First-principles data

| Formula | Case | Method | Remark | Result |
|---|---|---|---|---|
| amorphous SiO2 film surface with an areal OH density of 4.1/nm² | tetrakis(dimethylamido)hafnium adsorbed on a full inhibitor layer of 1,2,4-triazole (bound by triazole + OH* → C2H2N3* + H2O; 3.4 per nm²), less one molecule per cell,, 1.45 nm² surface unit cell, gas-phase pressure of 10 Pa | transition-state theory on optB88-vdW//r2SCAN+rVV10 | not checked against measurements; one patch of a glass that a learned potential made; the slab has a lower form; with estimated vibrations | log₁₀ of the equilibrium fractional surface coverage of the undissociated molecule at 250 °C, reactions excluded -6.5 |
| a-InGaZnO4 at a low density of 5.53 g/cm³ | O atom (bonded to 2 In and 2 Zn; 3.78 Å from the defect) at interstitial H (charge +1; as a hydroxyl; nearest metals Ga at 2.3 Å, In at 2.8 Å, In at 2.9 Å, In at 3.2 Å and In at 3.3 Å) | HSE06 on r2SCAN geometries | such values missed their lab check; a learned potential made the glass | ¹⁷O C_Q 3.56 MHz |